DFT results

Task: estimate the PBE result for RuCuAl$_4$ in I422, tetragonal (+0.5% uniaxial strain parallel to [110]).
Answer: unit-cell edge length a 6.009 Å, lattice parameter c 5.166 Å, ρ$_{calc}$ 4.853 g/cm3, average nearest-neighbour interatomic distance 2.570 Å, minimum first-shell distance around Cu 2.567 Å and maximum distance from Cu to its first-shell neighbors 2.583 Å

Q: What does PBE give for Cd$_2$Hg$_2$ZnTe$_5$ in R3m, rhombohedral?
A: The unit-cell edge length a is 4.631 Å, the lattice parameter c is 56.75 Å, the ρ$_{calc}$ is 6.284 g/cm3, the average nearest-neighbour interatomic distance is 2.812 Å, the minimum first-shell distance around Cd is 2.852 Å and the maximum distance from Cd to its first-shell neighbors is 2.867 Å.

Q: What does LDA give for ScInGa$_2$O$_6$ in R3, rhombohedral?
A: The unit-cell edge length a is 5.175 Å, the lattice parameter c is 13.63 Å, the ρ$_{calc}$ is 6.228 g/cm3, the average nearest-neighbour interatomic distance is 1.955 Å, the minimum first-shell distance around O is 1.925 Å and the maximum distance from O to its first-shell neighbors is 2.234 Å.

Task: estimate the PBEsol result for Cd$_4$SSe$_2$Te in P3m1, trigonal.
Answer: unit-cell edge length a 4.332 Å, lattice parameter c 14.16 Å, ρ$_{calc}$ 5.537 g/cm3, average nearest-neighbour interatomic distance 2.618 Å, minimum first-shell distance around Se 2.626 Å and maximum distance from Se to its first-shell neighbors 2.650 Å

Task: estimate the PBEsol result for HfNbTi2Si4 in Pmmm (+2% biaxial strain in the (001) plane).
Answer: unit-cell edge length a 3.690 Å, unit-cell parameter b 4.532 Å, lattice parameter c 7.414 Å, ρ$_{calc}$ 6.421 g/cm3, average nearest-neighbour interatomic distance 2.590 Å and minimum first-shell distance around Si 2.556 Å

Q: What does PBE give for an atomically thin sheet of TaNbMo$_2$Se$_8$?
A: The unit-cell edge length a is 6.809 Å, the unit-cell parameter b is 11.81 Å, the average nearest-neighbour interatomic distance is 2.567 Å, the out-of-plane distance between the outermost atoms is 3.364 Å, the minimum first-shell distance around Se is 2.560 Å and the maximum distance from Se to its first-shell neighbors is 2.608 Å.

Q: What does LDA give for Si$_2$CGe in P3m1, trigonal (P = 8 GPa)?
A: The unit-cell edge length a is 3.309 Å, the lattice parameter c is 11.63 Å, the ρ$_{calc}$ is 4.239 g/cm3 and the average nearest-neighbour interatomic distance is 2.016 Å.

Task: estimate the rev-vdW-DF2 result for trigonal CdGeSb2Se5 in P3m1, trigonal (+0.5% biaxial strain in the (0001) plane).
Answer: unit-cell edge length a 4.081 Å, lattice parameter c 15.85 Å, ρ$_{calc}$ 5.983 g/cm3, average nearest-neighbour interatomic distance 2.824 Å, minimum first-shell distance around Cd 2.838 Å and maximum distance from Cd to its first-shell neighbors 2.852 Å

Task: estimate the PBE result for Hf$_3$CoAu$_5$ in R-3, rhombohedral.
Answer: unit-cell edge length a 8.127 Å and lattice parameter c 17.20 Å

Task: estimate the PBE result for Nb$_3$VCN$_3$ in Pmm2, orthorhombic (+2% uniaxial strain parallel to [010]).
Answer: unit-cell edge length a 3.076 Å, unit-cell parameter b 4.462 Å, lattice parameter c 6.181 Å, ρ$_{calc}$ 7.512 g/cm3, average nearest-neighbour interatomic distance 2.144 Å and minimum first-shell distance around Nb 2.145 Å

Q: What does PBEsol give for ZnSn3 in P63/mmc?
A: The unit-cell edge length a is 6.414 Å, the lattice parameter c is 5.335 Å, the ρ$_{calc}$ is 7.364 g/cm3 and the average nearest-neighbour interatomic distance is 3.161 Å.

Task: estimate the PBEsol result for TaSbV$_2$O$_{10}$ in P4, tetragonal (biaxial ε$_∥$ = +1.6%, (001) plane).
Answer: unit-cell edge length a 6.841 Å, lattice parameter c 3.906 Å, ρ$_{calc}$ 5.130 g/cm3, average nearest-neighbour interatomic distance 1.767 Å, minimum first-shell distance around O 1.711 Å and maximum distance from O to its first-shell neighbors 2.053 Å

Task: estimate the PBE+U result for Ba$_3$CoGaO$_6$ in R-3c, rhombohedral.
Answer: unit-cell edge length a 10.14 Å and lattice parameter c 10.94 Å

Q: What does PBEsol give for NaLaMn$_2$O$_6$ in P4/mmm, tetragonal (-1.6% uniaxial strain parallel to [110]) (remark: not the ground state)?
A: The unit-cell edge length a is 3.724 Å, the lattice parameter c is 7.629 Å, the ρ$_{calc}$ is 5.774 g/cm3, the average nearest-neighbour interatomic distance is 2.012 Å, the minimum first-shell distance around La is 2.581 Å and the maximum distance from La to its first-shell neighbors is 2.660 Å.

Task: estimate the PBE result for PtNi$_3$Si$_4$ in Pm, monoclinic (-3% uniaxial strain parallel to [010]).
Answer: unit-cell edge length a 5.332 Å, unit-cell parameter b 3.334 Å, lattice parameter c 5.836 Å, ρ$_{calc}$ 7.741 g/cm3, average nearest-neighbour interatomic distance 2.322 Å and minimum first-shell distance around Pt 2.389 Å

Q: What does PBE+U give for EuPdCd$_4$ in Cmcm, orthorhombic?
A: The unit-cell edge length a is 4.518 Å, the unit-cell parameter b is 16.94 Å and the lattice parameter c is 7.756 Å.

Task: estimate the PBE result for HfTi$_3$O$_8$ in Cm, monoclinic (biaxial ε$_∥$ = -0.75%, (001) plane).
Answer: unit-cell edge length a 12.55 Å, unit-cell parameter b 3.830 Å, lattice parameter c 8.867 Å, ρ$_{calc}$ 4.869 g/cm3, average nearest-neighbour interatomic distance 1.860 Å and minimum first-shell distance around Ti 1.747 Å

Q: What does PBEsol give for Sr$_2$ScNbO$_6$ in Amm2, orthorhombic (biaxial ε$_∥$ = -3%, (010) plane)?
A: The unit-cell edge length a is 7.822 Å, the unit-cell parameter b is 5.850 Å, the lattice parameter c is 5.575 Å, the ρ$_{calc}$ is 5.326 g/cm3, the average nearest-neighbour interatomic distance is 2.070 Å and the minimum first-shell distance around O is 1.892 Å.

Q: What does PBE+U give for TlVO2 in P212121?
A: The unit-cell edge length a is 5.880 Å, the unit-cell parameter b is 5.890 Å and the lattice parameter c is 8.241 Å.

Q: What does r2SCAN give for RuCo$_3$PdSi$_{10}$ in Cm, monoclinic (P = 12 GPa)?
A: The unit-cell edge length a is 12.23 Å, the unit-cell parameter b is 3.672 Å, the lattice parameter c is 9.261 Å, the ρ$_{calc}$ is 5.797 g/cm3, the average nearest-neighbour interatomic distance is 2.248 Å and the mean bond length between the Pd site and its 8 nearest neighbours is 2.487 Å.

Task: estimate the PBE result for Sc$_4$Os$_2$InAl in Pmmm, orthorhombic.
Answer: unit-cell edge length a 3.316 Å, unit-cell parameter b 6.623 Å, lattice parameter c 6.879 Å, ρ$_{calc}$ 7.718 g/cm3 and average nearest-neighbour interatomic distance 2.844 Å

Task: estimate the rev-vdW-DF2 result for PdMoTe$_4$ in P-3m1, trigonal (P = 1 GPa).
Answer: unit-cell edge length a 3.821 Å, lattice parameter c 11.78 Å, ρ$_{calc}$ 7.948 g/cm3, average nearest-neighbour interatomic distance 2.720 Å, minimum first-shell distance around Mo 2.771 Å and maximum distance from Mo to its first-shell neighbors 2.771 Å

Q: What does PBE+D3(BJ) give for WMoS$_2$Se$_2$ in Pm, monoclinic (biaxial ε$_∥$ = -4.5%, (001) plane)?
A: The unit-cell edge length a is 5.325 Å, the unit-cell parameter b is 3.074 Å, the lattice parameter c is 6.558 Å, the ρ$_{calc}$ is 8.068 g/cm3, the average nearest-neighbour interatomic distance is 2.420 Å and the minimum first-shell distance around W is 2.376 Å.

Task: estimate the PBEsol result for tetragonal PbTiO$_3$ in P4mm, tetragonal (biaxial ε$_∥$ = +1.6%, (001) plane).
Answer: unit-cell edge length a 3.937 Å, lattice parameter c 4.048 Å, ρ$_{calc}$ 8.022 g/cm3, average nearest-neighbour interatomic distance 2.016 Å, minimum first-shell distance around Ti 1.787 Å and maximum distance from Ti to its first-shell neighbors 1.988 Å
Experiment gives unstrained PbTiO3 (P4mm) a density of 7.9 g/cm³ (single crystal). Experiment gives unstrained PbTiO3 (tetragonal, P4mm) a = 3.902, c = 4.147 Å.